HSE06 hybrid DFT run on Ta2Zr (#227) finished: calculated band gap Eg = 0.00 eV
DFT-LDA run on ZnAuTiMg (#216) finished: V/N = 15.6 A^3/atom